DFT results

r2SCAN run on Ag₂RhMg₆ (space group P3̄m1, trigonal) finished: reflectivity at 450 nm = 72 %, reflectivity at 550 nm = 71 %, reflectivity at 633 nm = 70 %, reflectivity at 650 nm = 69 %
r2SCAN run on RhRuMnZr (space group F4̄3m, cubic) finished: reflectivity at 450 nm = 55 %, reflectivity at 550 nm = 52 %, reflectivity at 633 nm = 57 %, reflectivity at 650 nm = 57 %